DFT results

## gas-phase EI fragmentation Ga(OH2) + e⁻ → [H2O]⁺ + Ga + 2e⁻
PBE0-D3(BJ)//ωB97X-D3(BJ) results
remark: not checked against measurements
thermochemical threshold at 0 K: 12.62 eV